DFT results

am-InGaZnO$_4$, O atom (bonded to 1 In, 1 Ga and 1 Zn at 1.84 to 2.05 Å), defect-free, quenched sample 3 by HSE06 on r2SCAN geometries (remark: such values missed their lab check; a learned potential made the glass) → C_Q (e²qQ/h) of ¹⁷O 5.43 MHz